Computed values

Crystal  Space group  Functional  Result
CaAg3Al  P63/mmc  r²SCAN  Ag 4d orbital occupancy per atom 9.8; occupied Ag 4d band center relative to the Fermi level -5.25 eV; Al 3p orbital occupancy per atom 2.8; occupied Al 3p band center relative to the Fermi level -3.15 eV
FePdAgAu  P4mm  r²SCAN  Au 5d orbital occupancy per atom 9.7; occupied Au 5d band center relative to the Fermi level -4.92 eV
Ti2HfC3  P-3m1  r²SCAN  Hf 5d orbital occupancy per atom 2.9; Ti 3d orbital occupancy per atom 2.7; C 2p orbital occupancy per atom 3.3; occupied C 2p band center relative to the Fermi level -2.96 eV
PdBa3Te2O9  P-3m1  r²SCAN  Te 5p orbital occupancy per atom 1.4; occupied Te 5p band center relative to the Fermi level -6.98 eV; O 2p orbital occupancy per atom 5.0; occupied O 2p band center relative to the Fermi level -4.13 eV
BaRbPO4  Pnma  r²SCAN  O 2p orbital occupancy per atom 5.2; oxygen 2p band centre (filled states only, valence band top at zero) -2.06 eV
AlMn8Ta3  P3m1  r²SCAN  Ta 5d orbital occupancy per atom 4.1; occupied Ta 5d band center relative to the Fermi level -2.36 eV; Mn 3d orbital occupancy per atom 5.8; occupied Mn 3d band center relative to the Fermi level -2.56 eV; Al 3p orbital occupancy per atom 2.6; occupied Al 3p band center relative to the Fermi level -3.56 eV
AuPd5Sb  P4/mmm  r²SCAN  Pd 4d orbital occupancy per atom 9.4; occupied Pd 4d band center relative to the Fermi level -2.57 eV; Au 5d orbital occupancy per atom 9.7; occupied Au 5d band center relative to the Fermi level -3.96 eV; Sb 5s orbital occupancy per atom 1.5; occupied Sb 5s band center relative to the Fermi level -10.33 eV
InPt6Ba2As  R-3m  r²SCAN  Ba 5p orbital occupancy per atom 6.0; occupied Ba 5p band center relative to the Fermi level -13.74 eV; Pt 5d orbital occupancy per atom 9.1; occupied Pt 5d band center relative to the Fermi level -3.02 eV; In 5s orbital occupancy per atom 1.2; occupied In 5s band center relative to the Fermi level -6.69 eV
Np2PaNa3Se6  C2/m  r²SCAN+rVV10  Se 4p orbital occupancy per atom 4.7; occupied Se 4p band center relative to the Fermi level -3.93 eV
CrNaF6  Pnma  r²SCAN+U  Cr 3d orbital occupancy per atom 3.6; chromium 3d band centre (filled states only, valence band top at zero) -4.40 eV; F 2p orbital occupancy per atom 5.5; fluorine 2p band centre (filled states only, valence band top at zero) -2.81 eV
Ga2CuPd4Y  R-3m  r²SCAN  Ga 4s orbital occupancy per atom 1.2; occupied Ga 4s band center relative to the Fermi level -7.04 eV; Ga 4p orbital occupancy per atom 2.3; occupied Ga 4p band center relative to the Fermi level -3.41 eV
Ti4Ru3Ir  Pmmm  r²SCAN  Ti 3d orbital occupancy per atom 2.8; occupied Ti 3d band center relative to the Fermi level -3.13 eV; Ru 4d orbital occupancy per atom 7.4; occupied Ru 4d band center relative to the Fermi level -3.36 eV; Ir 5d orbital occupancy per atom 8.0; occupied Ir 5d band center relative to the Fermi level -4.18 eV
KPI3  P-1  r²SCAN+rVV10  K 3p orbital occupancy per atom 6.0; potassium 3p band centre (filled states only, valence band top at zero) -12.82 eV; P 3p orbital occupancy per atom 3.1; I 5p orbital occupancy per atom 5.3; iodine 5p band centre (filled states only, valence band top at zero) -1.51 eV
CoGeO3  C2/c  r²SCAN+U  Co 3d orbital occupancy per atom 7.2; cobalt 3d band centre (filled states only, valence band top at zero) -2.56 eV; Ge 4s orbital occupancy per atom 0.5; germanium 4s band centre (filled states only, valence band top at zero) -8.55 eV; Ge 4p orbital occupancy per atom 1.0; germanium 4p band centre (filled states only, valence band top at zero) -5.48 eV
Al4Pt3PdY2  P-4m2  r²SCAN  Y 4d orbital occupancy per atom 1.9; occupied Y 4d band center relative to the Fermi level -2.56 eV; Pd 4d orbital occupancy per atom 9.3; occupied Pd 4d band center relative to the Fermi level -3.78 eV; Pt 5d orbital occupancy per atom 9.0; occupied Pt 5d band center relative to the Fermi level -3.97 eV
GaNb14Ta  P4/mmm  r²SCAN  Ta 5d orbital occupancy per atom 3.9; occupied Ta 5d band center relative to the Fermi level -1.76 eV; Nb 4d orbital occupancy per atom 4.2; occupied Nb 4d band center relative to the Fermi level -1.74 eV; Ga 4s orbital occupancy per atom 1.1; occupied Ga 4s band center relative to the Fermi level -7.07 eV
Al2In3Y3  Cmcm  r²SCAN  Al 3p orbital occupancy per atom 2.2; occupied Al 3p band center relative to the Fermi level -2.84 eV
SrPt2O4  P-1  r²SCAN  Pt 5d orbital occupancy per atom 8.0; occupied Pt 5d band center relative to the Fermi level -3.39 eV; O 2p orbital occupancy per atom 5.0; occupied O 2p band center relative to the Fermi level -4.06 eV
ErPm2Li3S6  C2/m  r²SCAN  Pm 5d orbital occupancy per atom 1.8; Er 5d orbital occupancy per atom 1.8; S 3p orbital occupancy per atom 4.9; sulfur 3p band centre (filled states only, valence band top at zero) -1.71 eV
Ni5Co7  Pmm2  r²SCAN  Co 3d orbital occupancy per atom 7.7; occupied Co 3d band center relative to the Fermi level -2.94 eV; Ni 3d orbital occupancy per atom 8.8; occupied Ni 3d band center relative to the Fermi level -2.37 eV
NH4CsF2  Pnma  r²SCAN  F 2p orbital occupancy per atom 5.8; fluorine 2p band centre (filled states only, valence band top at zero) -0.45 eV
Y3CBiN  P-3m1  r²SCAN  Bi 6p orbital occupancy per atom 3.4; occupied Bi 6p band center relative to the Fermi level -2.79 eV; N 2p orbital occupancy per atom 4.2; occupied N 2p band center relative to the Fermi level -3.80 eV
Ni6Nb5Ta2  R-3m  r²SCAN  Ta 5d orbital occupancy per atom 4.0; occupied Ta 5d band center relative to the Fermi level -2.37 eV; Nb 4d orbital occupancy per atom 4.3; occupied Nb 4d band center relative to the Fermi level -2.35 eV; Ni 3d orbital occupancy per atom 8.7; occupied Ni 3d band center relative to the Fermi level -2.42 eV
Pd2Ni2ZrHf2P4  Pm  r²SCAN  Hf 5d orbital occupancy per atom 3.1; occupied Hf 5d band center relative to the Fermi level -3.54 eV; Zr 4d orbital occupancy per atom 3.2; occupied Zr 4d band center relative to the Fermi level -3.41 eV; Ni 3d orbital occupancy per atom 8.9; occupied Ni 3d band center relative to the Fermi level -2.66 eV